Ni on the Ti site in tetragonal Al3Ti [No. 139] (Al3Ti-type structure) was studied in r2SCAN (remark: not checked against measurements), where its ΔE_f relative to the most stable Ni site (Al-rich limit set by E_f = 0 for a native defect) equals 0.00 eV, its ΔE_f relative to the most stable Ni site (Ti-rich limit set by E_f = 0 for a native defect) equals 1.08 eV and its E_f − E_f,min for Ni sites at mid-range chemical potentials equals 0.00 eV.

Within PBEsol (partly with r2SCAN force constants) + T-matrix and Boltzmann transport, C on O's site in monoclinic HfO2 [P21/c] (threefold O site, charge -2, no free-carrier scattering, 1e20 defects/cm³) (remark: the same calculation in r2SCAN missed its lab check on dopants that give free carriers; the host's anharmonic force constants fit less well than usual) is found to have an average phonon-defect relaxation rate 1/τ at 1.5 THz, mass mismatch only of 0.00064 ns⁻¹, an average phonon-defect relaxation rate 1/τ at 2 THz, mass mismatch only of 0.0019 ns⁻¹, an average phonon-defect relaxation rate 1/τ at 3 THz, mass mismatch only of 0.011 ns⁻¹, an average phonon-defect relaxation rate 1/τ at 4 THz, mass mismatch only of 0.070 ns⁻¹, an average phonon-defect relaxation rate 1/τ at 6 THz, mass mismatch only of 1.1 ns⁻¹ and an average phonon-defect relaxation rate 1/τ at 8 THz, mass mismatch only of 16 ns⁻¹.

O_i in a-In-Ga-Zn-O (In:Ga:Zn = 2:1:3) (at a site where it rests at charge 0 as a peroxide ion, with O bonded to Zn at 2.01 Å, Zn at 2.01 Å, Zn at 2.05 Å, and O bonded to Zn at 1.92 Å, In at 2.20 Å) was studied in HSE06 (remark: a learned potential made the glass; not checked against measurements, and a related check on crystals missed; a single hole may be bound too weakly; one site in one model), where its effective correlation energy U equals -0.81 eV.

Within a collision-limit estimate on r2SCAN-D4//PBE0-D3(BJ), the gas-phase reaction SiMe3(iPr) → SiMe3 + iPr (remark: not checked against measurements) is found to have a log₁₀ of the upper-bound high-pressure-limit rate coefficient in s⁻¹ at 200 °C of -14.9, a log₁₀ of the upper-bound high-pressure-limit rate coefficient in s⁻¹ at 300 °C of -8.9 and a log₁₀ of the upper-bound high-pressure-limit rate coefficient in s⁻¹ at 400 °C of -4.6.

one Ne atom + pristine 1L-WSe2 (1H phase, no substrate) was studied in r2SCAN+rVV10, where its change in zero-point energy on going from the free gas to the transition state for passing through equals 0.053 eV.

Within optB88-vdW//rev-vdW-DF2, the reaction ZnCl2* → ZnCl* + Cl* on W(110) (remark: the same calculation in rev-vdW-DF2 missed its lab check; no saddle was found on the path; a reactant or product has no intact minimum) is found to have a barrier along the proposed path, relative to the gas-phase reactant of -2.23 eV.

the reaction CHCHC* → CHC* + CH* on Si-terminated tetragonal MoSi2(112) was studied in harmonic transition-state theory on r2SCAN+rVV10//rev-vdW-DF2 (remark: the same calculation in rev-vdW-DF2 missed its lab check on barriers; the surface itself rearranges; a much lower path may exist), where its log10 of the backward rate constant in site⁻¹ s⁻¹ at 300 °C and unit coverages equals -8.8.

Within PBEsol + Boltzmann transport with a constant mean free path, shandite-type Ni3Sn2S2 (cell and coordinates from the r²SCAN meta-GGA) (remark: not checked against measurements) is found to have a relative resistivity change in a transverse magnetic field (orbital effect, averaged over three axes, B times mean free path of 100 T nm) of 2.5 %, a relative resistivity change in a transverse magnetic field (orbital effect, averaged over three axes, B times mean free path of 1000 T nm) of 59 %, a relative resistivity change from orbital motion in a longitudinal magnetic field, averaged over three axes at Bℓ = 100 T nm of 1.9 % and a relative resistivity change from orbital motion in a longitudinal magnetic field, averaged over three axes at Bℓ = 1000 T nm of 27 %.